Relaxed structures from a DFT study of N on Te's site at the Te core of the 30° Shockley partial in CdTe (F-43m)

They can include metastable forms and reference structures, such as a clean host or a free molecule. Learned potentials proposed many of the starting structures, and made any amorphous part.

The defect in the dipole's cell (Cd288NTe287, charge -1), relaxed in r2SCAN:
576
Lattice="24.8616 -22.7179 1.0841 23.4425 22.7179 -1.3517 0 0 18.5481" pbc="T T T"
Cd 17.088 11.75 -0.552
Cd 33.152 12.007 -0.62
Te 17.129 14.617 -0.551
Te 19.814 7.052 -0.491
Te 27.893 7.104 -0.452
Cd 30.543 8.102 -0.522
Te 22.492 10.848 -0.485
Te 30.523 10.922 -0.542
Cd 25.172 11.814 -0.48
Te 25.205 14.649 -0.456
Cd 19.826 15.552 -0.472
Cd 27.887 15.639 -0.459
Cd 27.955 4.273 -0.357
Cd 22.489 8.003 -0.447
Te 19.901 18.405 -0.392
Te 28.052 18.459 -0.372
Cd 22.611 19.36 -0.375
Te 30.879 -0.507 -0.132
Cd 25.513 0.472 -0.138
Cd 33.488 0.525 -0.126
Cd 17.422 0.351 -0.044
Te 20.342 -4.253 0.128
Cd 23 -3.315 0.059
Cd 31.099 -3.349 0.105
Te 36.624 -4.211 0.203
Te 17.756 -8.035 0.345
Cd 36.603 -7.1 0.322
Cd 14.926 -3.261 0.381
Cd 12.361 -7.032 0.612
Cd 39.337 -3.384 0.606
Te 12.28 -4.254 0.824
Te 9.673 -7.905 0.853
Te 39.587 -0.502 0.913
Te 47.593 -0.508 0.858
Cd 44.952 0.462 0.915
Te 7.282 -0.578 1.051
Cd 4.669 0.416 1.116
Te 4.891 3.276 1.327
Cd 7.595 4.241 1.333
Cd 39.953 4.383 1.322
Cd 7.437 -3.47 1.351
Te 7.656 7.099 1.44
Te 39.926 7.183 1.408
Cd 37.232 0.77 1.581
Te 13.092 3.124 1.623
Te 37.247 3.525 1.638
Cd 10.376 7.963 1.552
Cd 34.528 8.172 1.628
Te 34.522 10.977 1.645
Cd 13.072 11.778 1.64
Te 15.755 7.005 1.733
Cd 15.746 4.125 1.783
Te 31.899 7.132 1.788
Cd 18.43 7.959 1.818
Te 18.445 10.822 1.772
Te 26.556 10.914 1.83
Cd 21.128 11.769 1.828
Cd 29.222 11.964 1.774
Te 21.164 14.619 1.846
Te 29.327 14.785 1.81
Te 21.267 3.304 1.934
Cd 31.933 4.313 1.87
Te 23.877 7.097 1.876
Cd 26.544 8.079 1.862
Cd 23.856 15.574 1.86
Te 23.92 18.414 1.942
Cd 26.631 19.339 1.91
Cd 13.486 0.217 1.973
Te 29.311 3.299 1.966
Cd 23.929 4.255 1.968
Te 26.875 -0.491 2.189
Te 34.871 -0.499 2.206
Cd 21.499 0.473 2.172
Cd 29.52 0.474 2.171
Te 18.866 -0.491 2.264
Cd 24.413 -18.456 2.443
Te 24.374 -4.26 2.382
Te 32.496 -4.268 2.439
Cd 18.972 -3.317 2.449
Cd 27.042 -3.327 2.372
Te 21.72 -19.425 2.514
Te 24.475 -15.617 2.529
Cd 27.17 -14.679 2.507
Te 27.18 -11.831 2.526
Cd 29.866 -10.896 2.54
Te 21.779 -8.031 2.542
Te 29.852 -8.042 2.494
Cd 24.45 -7.095 2.484
Cd 32.54 -7.134 2.549
Cd 35.187 -3.372 2.486
Cd 19.174 -14.615 2.622
Te 35.249 -11.878 2.62
Cd 21.819 -10.858 2.568
Te 16.338 -4.293 2.621
Te 19.142 -11.799 2.666
Te 37.95 -8.059 2.655
Cd 16.388 -7.101 2.67
Cd 13.764 -10.82 2.849
Cd 40.65 -7.159 2.849
Te 13.726 -8.023 2.913
Te 40.708 -4.287 2.923
Cd 43.433 -3.373 3.013
Cd 8.436 -6.404 3.089
N 8.443 -4.235 3.126
Cd 10.51 -3.482 3.096
Te 43.594 -0.52 3.223
Cd 40.985 0.514 3.24
Te 11.116 -0.64 3.318
Cd 8.597 0.576 3.293
Te 3.264 -0.516 3.4
Cd 0.638 0.467 3.452
Te 41.184 3.319 3.625
Te 8.957 3.371 3.667
Cd 38.585 8.131 3.739
Cd 11.73 4.166 3.875
Te 11.708 7.038 3.896
Te 35.894 7.235 3.934
Cd 33.147 11.997 3.93
Cd 35.85 4.441 3.97
Cd 14.403 7.944 4.046
Te 14.413 10.824 3.972
Te 17.201 3.266 4.145
Te 19.817 7.064 4.15
Cd 30.542 8.099 4.104
Te 22.493 10.853 4.148
Te 30.52 10.919 4.081
Cd 17.097 11.76 4.086
Cd 25.174 11.818 4.143
Te 17.132 14.625 4.087
Cd 27.883 15.65 4.087
Te 33.285 3.328 4.196
Cd 19.867 4.213 4.241
Te 27.891 7.102 4.179
Cd 22.493 8.009 4.188
Te 25.205 14.652 4.171
Cd 19.83 15.554 4.166
Te 19.898 18.406 4.248
Te 28.078 18.465 4.155
Te 25.304 3.302 4.296
Cd 27.953 4.272 4.274
Cd 22.607 19.361 4.268
Te 14.866 -0.511 4.475
Te 22.869 -0.484 4.499
Te 30.877 -0.506 4.505
Cd 25.516 0.472 4.495
Cd 33.486 0.524 4.512
Cd 17.486 0.449 4.579
Cd 28.441 -18.49 4.736
Te 28.418 -4.266 4.702
Cd 23.002 -3.316 4.695
Cd 31.097 -3.348 4.742
Te 25.724 -19.414 4.755
Cd 20.433 -18.437 4.84
Te 28.499 -15.634 4.819
Cd 25.835 -10.883 4.842
Te 25.806 -8.041 4.806
Cd 28.484 -7.112 4.805
Te 20.347 -4.263 4.767
Te 36.624 -4.213 4.84
Te 20.47 -15.608 4.934
Cd 23.156 -14.655 4.852
Cd 31.194 -14.691 4.851
Te 23.152 -11.82 4.884
Te 31.215 -11.831 4.862
Cd 33.917 -10.931 4.94
Te 33.918 -8.055 4.876
Cd 20.42 -7.086 4.863
Cd 7.479 -3.5 4.94
Cd 14.894 -3.295 4.887
Cd 17.795 -10.854 4.995
Te 17.759 -8.041 4.981
Cd 36.602 -7.103 4.958
Te 15.115 -11.78 5.153
Cd 39.337 -3.385 5.243
Te 9.666 -7.911 5.269
Cd 12.372 -7.069 5.262
Te 12.257 -4.273 5.261
Te 7.289 -0.611 5.527
Te 47.587 -0.508 5.493
Te 39.587 -0.502 5.553
Cd 44.947 0.463 5.555
Cd 4.688 0.414 5.694
Cd 12.417 0.219 5.779
Te 4.909 3.271 5.959
Cd 7.617 4.234 6.009
Cd 39.952 4.383 5.959
Te 39.924 7.184 6.046
Te 7.663 7.094 6.091
Cd 37.232 0.77 6.219
Te 13.023 3.115 6.18
Cd 10.386 7.946 6.237
Te 34.498 10.997 6.242
Te 37.246 3.525 6.276
Cd 34.521 8.188 6.251
Cd 13.069 11.784 6.278
Cd 15.719 4.049 6.436
Te 15.738 6.956 6.373
Te 31.896 7.133 6.419
Te 18.442 10.81 6.408
Cd 29.176 11.863 6.407
Te 29.192 14.678 6.424
Cd 31.932 4.314 6.504
Te 23.863 7.078 6.511
Cd 18.405 7.942 6.458
Cd 26.53 8.039 6.498
Te 26.51 10.869 6.466
Cd 21.125 11.767 6.463
Te 21.172 14.619 6.481
Cd 23.863 15.586 6.487
Cd 26.703 19.375 6.462
Te 21.268 3.293 6.575
Te 29.309 3.3 6.6
Cd 23.928 4.239 6.606
Te 23.973 18.427 6.557
Te 26.872 -0.491 6.827
Te 34.87 -0.5 6.842
Cd 21.502 0.46 6.802
Cd 29.518 0.474 6.808
Te 18.866 -0.488 6.885
Te 24.372 -4.26 7.021
Cd 27.04 -3.327 7.01
Cd 24.41 -18.457 7.077
Cd 27.167 -14.677 7.134
Te 29.852 -8.041 7.13
Cd 24.448 -7.095 7.121
Te 32.496 -4.267 7.075
Cd 35.188 -3.372 7.123
Cd 18.926 -3.319 7.055
Te 21.716 -19.424 7.15
Te 24.473 -15.617 7.165
Te 27.178 -11.829 7.16
Cd 21.819 -10.857 7.208
Cd 29.865 -10.894 7.175
Te 21.776 -8.03 7.183
Cd 32.54 -7.132 7.181
Te 16.28 -4.267 7.209
Cd 19.173 -14.616 7.262
Te 35.251 -11.889 7.27
Te 19.142 -11.8 7.307
Te 37.949 -8.055 7.293
Cd 16.395 -7.069 7.289
Cd 13.753 -10.836 7.479
Te 13.737 -8.031 7.546
Cd 40.65 -7.157 7.487
Te 40.706 -4.286 7.563
Te 8.375 -4.231 7.622
Cd 11.051 -3.262 7.65
Cd 8.436 -7.036 7.672
Cd 43.43 -3.372 7.652
Cd 8.635 0.342 7.837
Te 43.592 -0.52 7.864
Cd 40.984 0.516 7.88
Te 3.295 -0.494 8.009
Cd 0.651 0.46 8.074
Te 11.234 -0.52 8.158
Te 8.928 3.223 8.304
Te 41.182 3.321 8.264
Cd 38.581 8.131 8.376
Cd 11.691 4 8.509
Te 11.71 6.929 8.546
Cd 35.846 4.448 8.602
Te 35.885 7.243 8.561
Te 14.406 10.81 8.604
Cd 33.172 11.897 8.601
Cd 14.377 7.927 8.667
Cd 30.539 8.074 8.745
Te 30.516 10.894 8.721
Cd 17.091 11.754 8.718
Te 17.133 14.621 8.722
Te 17.194 3.223 8.786
Te 33.283 3.329 8.831
Te 19.812 7.053 8.782
Te 27.885 7.089 8.819
Cd 22.487 7.999 8.823
Te 22.481 10.844 8.786
Cd 25.159 11.805 8.784
Te 25.184 14.641 8.809
Cd 19.831 15.554 8.798
Cd 27.873 15.605 8.751
Te 27.917 18.436 8.836
Te 25.302 3.294 8.936
Cd 19.843 4.2 8.869
Cd 27.952 4.259 8.914
Te 19.916 18.407 8.876
Cd 22.631 19.361 8.879
Te 14.859 -0.557 8.957
Te 22.86 -0.486 9.139
Te 30.877 -0.507 9.141
Cd 25.508 0.464 9.133
Cd 33.486 0.525 9.148
Cd 17.441 0.366 9.222
Cd 28.434 -18.481 9.348
Te 28.418 -4.267 9.339
Cd 22.984 -3.32 9.326
Te 25.724 -19.419 9.386
Te 28.494 -15.626 9.448
Te 25.806 -8.041 9.442
Cd 28.485 -7.114 9.443
Te 20.321 -4.252 9.384
Cd 31.097 -3.35 9.38
Cd 20.432 -18.437 9.478
Cd 23.156 -14.655 9.489
Cd 31.187 -14.679 9.485
Te 23.153 -11.82 9.522
Te 31.214 -11.822 9.498
Cd 25.836 -10.883 9.479
Te 33.917 -8.042 9.512
Cd 20.412 -7.076 9.499
Te 36.626 -4.209 9.479
Te 20.47 -15.609 9.573
Cd 33.913 -10.912 9.571
Cd 17.787 -10.843 9.626
Te 17.748 -8.028 9.609
Cd 36.604 -7.099 9.597
Cd 15.016 -3.253 9.603
Te 15.107 -11.778 9.787
Cd 12.404 -7.075 9.888
Cd 39.339 -3.382 9.884
Te 9.722 -8.012 10
Te 12.376 -4.282 9.963
Cd 7.165 -3.304 10.034
Te 47.604 -0.507 10.124
Te 7.25 -0.467 10.222
Te 39.584 -0.498 10.192
Cd 44.96 0.459 10.188
Cd 4.616 0.47 10.347
Te 4.878 3.312 10.598
Cd 7.605 4.223 10.597
Cd 39.949 4.387 10.598
Te 7.66 7.085 10.713
Te 39.919 7.188 10.684
Cd 10.376 7.963 10.823
Cd 37.231 0.78 10.858
Te 13.114 3.173 10.887
Te 37.241 3.536 10.913
Cd 34.53 8.154 10.903
Te 34.517 10.961 10.92
Cd 13.075 11.779 10.913
Te 15.762 7.03 11.006
Te 18.447 10.832 11.046
Cd 29.179 11.842 11.048
Cd 15.771 4.159 11.055
Cd 31.931 4.305 11.145
Te 23.858 7.077 11.15
Te 31.896 7.123 11.062
Cd 18.44 7.971 11.093
Cd 26.526 8.035 11.136
Te 26.507 10.867 11.104
Cd 21.13 11.775 11.102
Te 21.167 14.625 11.12
Te 29.183 14.665 11.081
Cd 23.858 15.579 11.134
Te 21.261 3.297 11.208
Te 29.308 3.293 11.24
Cd 23.924 4.238 11.242
Te 23.922 18.42 11.213
Cd 26.62 19.39 11.174
Cd 13.594 0.299 11.258
Cd 21.503 0.468 11.447
Cd 29.517 0.468 11.445
Te 18.869 -0.491 11.535
Te 26.87 -0.494 11.463
Te 34.871 -0.495 11.48
Cd 27.033 -3.33 11.644
Cd 24.414 -18.457 11.71
Te 24.363 -4.26 11.651
Te 32.496 -4.267 11.714
Cd 18.986 -3.317 11.725
Te 21.721 -19.427 11.785
Te 24.476 -15.617 11.801
Cd 27.169 -14.676 11.77
Te 27.18 -11.828 11.797
Cd 21.814 -10.856 11.842
Cd 29.867 -10.896 11.817
Te 21.772 -8.028 11.814
Te 29.852 -8.042 11.769
Cd 24.445 -7.096 11.757
Cd 32.541 -7.133 11.824
Cd 35.187 -3.369 11.76
Cd 19.169 -14.611 11.897
Te 35.251 -11.879 11.894
Te 19.133 -11.794 11.939
Te 37.955 -8.057 11.929
Cd 16.407 -7.09 11.944
Te 16.348 -4.283 11.897
Cd 13.761 -10.842 12.126
Cd 40.655 -7.156 12.123
Te 13.743 -8.036 12.192
Te 40.721 -4.285 12.197
Cd 8.411 -7.055 12.34
Cd 43.451 -3.375 12.287
Cd 11.104 -3.297 12.321
Te 8.413 -4.239 12.412
Te 43.602 -0.521 12.498
Cd 8.576 0.512 12.538
Cd 40.992 0.513 12.514
Te 11.189 -0.486 12.59
Te 3.284 -0.484 12.671
Cd 0.638 0.464 12.724
Te 8.948 3.329 12.936
Te 41.185 3.32 12.897
Cd 38.58 8.134 13.019
Cd 11.715 4.161 13.14
Cd 35.847 4.449 13.25
Te 11.703 7.036 13.17
Te 35.886 7.244 13.224
Te 14.413 10.825 13.248
Cd 14.399 7.945 13.322
Cd 33.175 11.902 13.258
Te 17.206 3.275 13.42
Te 19.816 7.066 13.426
Cd 30.54 8.076 13.385
Te 22.483 10.85 13.425
Te 30.519 10.896 13.365
Cd 17.098 11.762 13.363
Cd 25.162 11.807 13.427
Te 17.136 14.627 13.362
Cd 19.835 15.556 13.444
Cd 27.875 15.606 13.424
Te 33.284 3.331 13.474
Cd 19.872 4.216 13.518
Te 27.887 7.09 13.456
Cd 22.492 8.006 13.466
Te 25.186 14.643 13.452
Te 19.917 18.409 13.527
Te 27.92 18.438 13.491
Te 25.301 3.296 13.573
Cd 27.951 4.261 13.551
Cd 22.632 19.361 13.56
Te 14.897 -0.511 13.77
Te 22.868 -0.486 13.777
Te 30.876 -0.505 13.78
Cd 25.515 0.467 13.771
Cd 33.485 0.526 13.787
Cd 17.514 0.461 13.858
Te 25.717 -19.415 14.027
Cd 28.42 -18.461 14.004
Te 28.415 -4.265 13.973
Cd 23.003 -3.318 13.972
Cd 31.094 -3.347 14.015
Cd 20.435 -18.438 14.112
Te 28.496 -15.613 14.091
Cd 23.156 -14.655 14.124
Cd 31.202 -14.697 14.124
Te 31.218 -11.836 14.136
Cd 25.834 -10.884 14.114
Te 33.919 -8.056 14.149
Te 25.804 -8.041 14.078
Cd 20.42 -7.085 14.141
Cd 28.481 -7.111 14.079
Te 20.346 -4.261 14.051
Te 36.627 -4.212 14.112
Te 20.47 -15.608 14.204
Te 23.151 -11.82 14.155
Cd 33.919 -10.932 14.214
Cd 36.603 -7.103 14.231
Cd 15.004 -3.291 14.228
Cd 17.79 -10.851 14.271
Te 17.757 -8.037 14.263
Te 15.108 -11.776 14.439
Cd 12.409 -7.078 14.533
Cd 39.341 -3.386 14.513
Te 12.372 -4.277 14.645
Te 9.723 -8.006 14.662
Cd 7.172 -3.309 14.822
Te 39.589 -0.503 14.824
Te 47.603 -0.507 14.775
Cd 44.958 0.46 14.829
Te 7.27 -0.467 14.88
Cd 4.633 0.474 15.004
Cd 12.475 0.281 15.093
Te 4.885 3.315 15.235
Cd 39.954 4.383 15.233
Cd 7.618 4.213 15.28
Te 39.925 7.183 15.32
Te 7.665 7.078 15.365
Cd 37.234 0.77 15.49
Te 13.026 3.154 15.461
Te 37.248 3.525 15.549
Cd 10.384 7.942 15.513
Te 15.74 6.964 15.649
Cd 34.522 8.192 15.555
Te 34.502 11 15.596
Cd 13.068 11.782 15.554
Cd 15.733 4.061 15.716
Te 31.897 7.136 15.706
Cd 18.408 7.947 15.735
Te 18.443 10.814 15.686
Te 26.512 10.87 15.743
Cd 21.127 11.769 15.745
Cd 29.178 11.863 15.69
Te 29.196 14.677 15.736
Cd 31.932 4.317 15.784
Te 23.864 7.079 15.788
Cd 26.531 8.039 15.774
Te 21.174 14.621 15.762
Cd 23.865 15.586 15.782
Te 21.268 3.295 15.853
Te 29.31 3.301 15.88
Cd 23.929 4.24 15.882
Te 23.974 18.427 15.869
Cd 26.703 19.38 15.877
Te 26.873 -0.489 16.103
Te 34.872 -0.499 16.116
Cd 21.506 0.462 16.082
Cd 29.518 0.476 16.084
Te 18.871 -0.486 16.171
Te 24.376 -4.26 16.296
Te 32.496 -4.266 16.347
Cd 27.043 -3.325 16.285
Te 21.718 -19.426 16.423
Cd 24.41 -18.456 16.353
Te 24.474 -15.616 16.438
Cd 27.167 -14.675 16.414
Te 27.178 -11.827 16.434
Cd 29.865 -10.894 16.445
Te 29.852 -8.041 16.401
Cd 24.45 -7.096 16.396
Cd 35.188 -3.372 16.394
Cd 18.95 -3.315 16.356
Cd 19.175 -14.617 16.534
Te 35.25 -11.893 16.545
Cd 21.82 -10.858 16.481
Te 21.778 -8.03 16.458
Cd 32.54 -7.131 16.453
Te 19.143 -11.8 16.578
Te 37.949 -8.057 16.567
Cd 16.4 -7.07 16.58
Te 16.312 -4.268 16.562
Cd 13.751 -10.824 16.77
Te 13.737 -8.02 16.846
Cd 40.65 -7.158 16.761
Te 40.708 -4.287 16.834
Cd 43.432 -3.374 16.923
Cd 8.44 -7.032 17.019
Cd 11.056 -3.276 17.003
Te 43.595 -0.521 17.134
Cd 40.987 0.514 17.15
Te 8.381 -4.231 17.204
Te 3.3 -0.489 17.32
Cd 8.626 0.345 17.251
Te 11.237 -0.517 17.422
Cd 0.653 0.461 17.37
Te 41.185 3.319 17.536
Te 8.919 3.228 17.597
Cd 38.586 8.133 17.652
Cd 11.685 3.993 17.808
Te 11.707 6.924 17.824
Te 35.895 7.235 17.849
Cd 35.851 4.442 17.88
Cd 14.374 7.922 17.947
Te 14.404 10.805 17.88
Te 17.19 3.213 18.065
Te 33.285 3.329 18.108
Cd 19.838 4.197 18.147
Te 14.84 -0.571 18.238
Te 25.306 3.302 18.213
Te 22.866 -0.482 18.418
Te 28.421 -4.267 18.613
Te 25.721 -19.416 18.665
Cd 28.43 -18.478 18.652
Te 28.492 -15.624 18.73
Te 25.809 -8.042 18.717
Cd 28.487 -7.114 18.716
Cd 20.435 -18.439 18.752
Te 20.472 -15.61 18.844
Cd 23.158 -14.656 18.764
Cd 31.186 -14.68 18.753
Te 23.155 -11.821 18.795
Te 31.213 -11.823 18.769
Cd 25.838 -10.884 18.755
Cd 33.912 -10.913 18.845
Te 33.916 -8.043 18.784
Cd 20.416 -7.078 18.778
Cd 17.794 -10.848 18.903
Te 15.115 -11.778 19.067
